Computed values

Formula	Space group	System	Method	Remark	Result	measured
EuGe2-type calcium disilicide	-	(11-20) surface, 11.6 Å film	LDA	-	work function 4.12 eV	-
Ti4Fe8Sn3C	#221	-	r²SCAN	-	volume 12.5 Å³ per atom	-
α-PbO2-type titanium dioxide	-	(0 1 0) surface, 11.2 Å film	GGA-PBEsol	-	electron affinity 4.49 eV	TiO2 (phase not stated): electron affinity = 3.9 eV
PtNiGe	#59	(1 0 0) surface, 7.0 Å film	RPBE	doubtful: it includes the strain energy of another functional's geometry	surface energy 0.89 J/m²	-
zinc-blende ZnSe	F-43m	(110) surface, 17.9 Å film	PET-OMAD-S (machine-learned potential)	-	surface energy 0.39 J/m²	surface energy = 0.6 J/m² ((110) face, fracture energy, fracture experiments)
ScGeSbTe4	#160	2D form, 1 layer	LDA	-	cleavage energy 0.25 J/m²	-
BiSbSe2Te	#160	2D form, 3 layers	PBE+D3(BJ)	-	ionization energy 5.23 eV	-
ordered Sn0.125Si0.875	#215	neutral silicon vacancy (next to 4 Si), 32-atom cell, Si-rich	LDA	-	formation energy 2.58 eV	-